With DFT (LDA), we obtain for wurtzite BeO doped with 16.7% Zn on the cation sites (unstressed, one Be40Zn8O48 SQS, uniform polarity inversion across the flat-layer hexagonal state) a ½ΔP on switching, c-axis component of 118.1 μC/cm².